First-principles data

Within DFT (r2SCAN), Mg4RhAu in C2/m is found to have a shear modulus of elasticity of 36.7 GPa, a modulus of elasticity in tension of 93.2 GPa, a ν of 0.27, a crystallographic density Dx of 6.17 g/cm³, an incompressibility K of 63.7 GPa and a universal anisotropy index A^U of 3.1.
Within r2SCAN+rVV10, C6H6N4S4 in C2/c is found to have a shear modulus of elasticity of 7.2 GPa, a modulus of elasticity in tension of 18.0 GPa, a ν of 0.25, a crystallographic density Dx of 1.76 g/cm³, an incompressibility K of 12.0 GPa and a universal anisotropy index A^U of 5.7.
When Sr(NO2)2(H2O) (phase not stated) is measured, the density is 2.408 g/cm³ (273 K). Sr(NO2)2·H2O in P2_1 was studied in DFT (r2SCAN), where its shear modulus of elasticity equals 16.8 GPa, its modulus of elasticity in tension equals 43.6 GPa, its ν equals 0.30, its crystallographic density Dx equals 2.65 g/cm³, its incompressibility K equals 35.8 GPa and its universal anisotropy index A^U equals 0.40.
Within DFT (r2SCAN), LiSr4Si4N8F in P4nc is found to have a shear modulus of elasticity of 88.7 GPa, a modulus of elasticity in tension of 217 GPa, a ν of 0.23, a crystallographic density Dx of 4.18 g/cm³, an incompressibility K of 131 GPa and a universal anisotropy index A^U of 0.18.
CdTlSb in Pnma was studied in r2SCAN+rVV10, where its shear modulus of elasticity equals 12.6 GPa, its modulus of elasticity in tension equals 34.3 GPa, its ν equals 0.36, its crystallographic density Dx equals 8.46 g/cm³, its incompressibility K equals 40.7 GPa and its universal anisotropy index A^U equals 4.0.
La2MgMoO6 in P2_1/c was studied in r2SCAN+U, where its shear modulus of elasticity equals 71.7 GPa, its modulus of elasticity in tension equals 186 GPa, its ν equals 0.30, its crystallographic density Dx equals 6.44 g/cm³, its incompressibility K equals 154 GPa and its universal anisotropy index A^U equals 0.22.
IrPtSn2 in P-3m1 was studied in DFT (r2SCAN), where its shear modulus of elasticity equals 56.3 GPa, its modulus of elasticity in tension equals 151 GPa, its ν equals 0.34, its crystallographic density Dx equals 13.1 g/cm³, its incompressibility K equals 157 GPa and its universal anisotropy index A^U equals 1.5.
Within DFT (r2SCAN), SrCu(OH)4·H2O in P2/c is found to have a shear modulus of elasticity of 18.9 GPa, a modulus of elasticity in tension of 49.3 GPa, a ν of 0.31, a crystallographic density Dx of 3.13 g/cm³, an incompressibility K of 40.9 GPa and a universal anisotropy index A^U of 0.78.
Within DFT (r2SCAN), BaLaIn6 in Pmm2 is found to have a shear modulus of elasticity of 17.3 GPa, a modulus of elasticity in tension of 45.8 GPa, a ν of 0.32, a crystallographic density Dx of 6.82 g/cm³, an incompressibility K of 42.4 GPa and a universal anisotropy index A^U of 0.39.
SrAg4Zn2 in I4/mmm was studied in DFT (r2SCAN), where its shear modulus of elasticity equals 19.8 GPa, its modulus of elasticity in tension equals 54.3 GPa, its ν equals 0.38, its crystallographic density Dx equals 8.01 g/cm³, its incompressibility K equals 72.6 GPa and its universal anisotropy index A^U equals 0.98.
Within DFT (r2SCAN), V4NiPt5 in P4/mmm is found to have a shear modulus of elasticity of 127 GPa, a modulus of elasticity in tension of 321 GPa, a ν of 0.26, a crystallographic density Dx of 14.8 g/cm³, an incompressibility K of 225 GPa and a universal anisotropy index A^U of 0.78.
Within DFT (r2SCAN), Ti3V2Ge3 in P6_3/mcm is found to have a shear modulus of elasticity of 90.3 GPa, a modulus of elasticity in tension of 224 GPa, a ν of 0.24, a crystallographic density Dx of 6.35 g/cm³, an incompressibility K of 144 GPa and a universal anisotropy index A^U of 0.38.
Nb4WMo5 in P4/mmm was studied in DFT (r2SCAN), where its shear modulus of elasticity equals 90.6 GPa, its modulus of elasticity in tension equals 241 GPa, its ν equals 0.33, its crystallographic density Dx equals 10.4 g/cm³, its incompressibility K equals 238 GPa and its universal anisotropy index A^U equals 0.59.
La2YGa2 in P4/mbm was studied in DFT (r2SCAN), where its shear modulus of elasticity equals 29.3 GPa, its modulus of elasticity in tension equals 74.4 GPa, its ν equals 0.27, its crystallographic density Dx equals 5.85 g/cm³, its incompressibility K equals 53.3 GPa and its universal anisotropy index A^U equals 0.51.
Within DFT (r2SCAN), Co6ZnP4 in P-6m2 is found to have a shear modulus of elasticity of 82.3 GPa, a modulus of elasticity in tension of 219 GPa, a ν of 0.33, a crystallographic density Dx of 7.41 g/cm³, an incompressibility K of 219 GPa and a universal anisotropy index A^U of 0.26.
YPtGe in Pnma was studied in DFT (r2SCAN), where its shear modulus of elasticity equals 60.1 GPa, its modulus of elasticity in tension equals 156 GPa, its ν equals 0.30, its crystallographic density Dx equals 10.2 g/cm³, its incompressibility K equals 129 GPa and its universal anisotropy index A^U equals 0.31.